First-principles data

| compound | space group | case | method | remark | result |
|---|---|---|---|---|---|
| D019 Co3W | - | Si incorporated on the Co sublattice (Si_Co), 1 of 18 replaced | optPBE-vdW | doubtful: it includes the strain energy of another functional's geometry | substitution energy E_sub -0.17 eV |
| AgNO3 | P21212 | (0 0 1) slab, 5.1 Å slab | HSEsol | - | IP 8.03 eV |
| ordered Ga0.125Al0.875P0.5As0.5 | P1 | neutral Ga-on-As antisite defect (Ga_As) (site 1 of 4), supercell of 32 atoms | PBEsol | - | calculated ε(lowest unoccupied) − ε(highest occupied) 0.000 eV |
| wurtzite ZnS | P63mc | neutral Zn vacancy, 36-atom cell | optB88-vdW | doubtful: the moment doesn't fit the electron count, so bands are partly filled on this k-mesh | total spin magnetic moment of the cell 1.231 μ_B; largest local spin magnetic moment μ_spin 0.233 μ_B |
| In3NAsSb | Cm | - | PBEsol | - | DOS near EF (about ±0.4 eV) 0.196 states/eV per atom |
| PdRhFe | P4/nmm | (1 0 0) slab, 4.0 Å slab | LDA | - | DOS near EF (about ±0.2 eV) 1.412 states/eV per atom; near-EF spin polarization -14.74 %; largest local spin magnetic moment μ_spin 3.150 μ_B |
| SnInPd3 | C2/m | (1 0 0) slab, 14.6 Å slab | SevenNet-0 (machine-learned potential) | - | specific surface energy 0.71 J/m² |
| MnScBiFeO6 | R3 | - | LAK | - | DOS near EF (about ±0.4 eV) 0.253 states/eV per atom; near-EF spin polarization -9.28 %; largest local spin magnetic moment μ_spin 3.685 μ_B |
| Ga2Sr3As4 | C2/c | neutral Ga self-interstitial (Ga_i), 36 atoms per supercell, pure elements as reference | HSE06 | doubtful: it includes the strain energy of another functional's geometry | defect formation energy 2.13 eV |
| PbCdRb2 | Cmcm | Sb incorporated on the Pb sublattice (Sb_Pb), 1 of 8 replaced | PET-OMat-S (machine-learned potential) | - | substitution energy E_sub -0.63 eV |
| ordered V2In0.5Ga0.5C | P-6m2 | (11-20) slab, 7.4 Å slab | r²SCAN | - | work function 3.85 eV |
| La2Al2Ge | Cmcm | neutral Ge interstitial, 30-atom cell, from the pure elements | r²SCAN | - | defect formation energy 1.82 eV |